Computed values

TaV2Si6 [C222], under biaxial strain of +1.5% in the (001) plane
functional: vdW-DF3-opt2
computed Eg: 0.00 eV

TiSiO4 [Cmmm]
functional: mBJ
average electron effective mass: 1.11 m₀

Fe3Co3Ni [Fmm2]
functional: EAM (force field)
remark: without LO-TO splitting
highest-frequency Γ mode without LO–TO splitting: 314 1/cm

2H-germanium carbide
functional: PBEsol
E_f: 0.37 eV atom⁻¹

V4PbC2As [P-6m2], lattice fixed to that of V4GaC2As
functional: PET-OMat-S (machine-learned potential)
elastic stiffness constant C44: 127.3 GPa
ν_VRH: 0.289
longitudinal wave speed cL in a polycrystal: 6.664 km s⁻¹
speed of sound (shear waves, polycrystal): 3.631 km s⁻¹
θD^el: 526.2 K

NiGeOS [P4/nmm]
functional: r2SCAN+rVV10
D(E) averaged from about 0.2 eV below to about 0.2 eV above EF: 0.475 states/eV per atom

Ag7Zr6F31 [R-3], +1% uniaxial strain along [11-20]
functional: r2SCAN+rVV10+SOC
average electron effective mass: 0.72 m₀

CaAuAg3 [I4mm]
functional: SOGGA
computed Eg: 0.00 eV